First-principles data

## monoclinic NiAsSe$_{3}$ in C2/m, biaxially strained by -2.4% in the (001) plane
rev-vdW-DF2 results
maximum distance from As to its first-shell neighbors: 2.616 angstrom
out-of-plane strain ε$_{⊥}$ for the (001) orientation: 4.353 %

## orthorhombic In$_{7}$PAs$_{3}$Sb$_{3}$ in Imm2, biaxially strained by -1% in the (001) plane
DFT-PBE results
maximum distance from As to its first-shell neighbors: 2.699 angstrom
out-of-plane strain ε$_{⊥}$ for the (001) orientation: 1.084 %

## orthorhombic InGaPAs in Pmn2$_{1}$, biaxially strained by +2% in the (001) plane
DFT-PBE results
maximum distance from As to its first-shell neighbors: 2.690 angstrom
out-of-plane strain ε$_{⊥}$ for the (001) orientation: -1.899 %

## orthorhombic AlB$_{5}$As$_{6}$ in Amm2, under 0.5 GPa
PBE+D3(BJ) results
maximum distance from As to its first-shell neighbors: 2.035 angstrom
dilatation ΔV/V: -1.895 %

## monoclinic K$_{5}$SnAs$_{3}$ in P2$_{1}$/c, biaxially strained by +0.5% in the (001) plane
DFT-PBEsol results
maximum distance from As to its first-shell neighbors: 2.725 angstrom

## monoclinic ordered Co$_{3}$As$_{0.5}$P$_{0.5}$ in C2, biaxially strained by -0.5% in the (010) plane
DFT-PBEsol results
maximum distance from As to its first-shell neighbors: 2.430 angstrom
out-of-plane strain ε$_{⊥}$ for the (010) orientation: 0.557 %

## orthorhombic Sn$_{2}$AsF in Pmn2$_{1}$
rev-vdW-DF2 results
maximum distance from As to its first-shell neighbors: 2.787 angstrom

## orthorhombic Sc$_{2}$ZrAs$_{2}$S$_{2}$ in Pmmm, biaxially strained by -1.5% in the (010) plane
DFT-PBEsol results
maximum distance from As to its first-shell neighbors: 2.646 angstrom
out-of-plane strain ε$_{⊥}$ for the (010) orientation: 0.378 %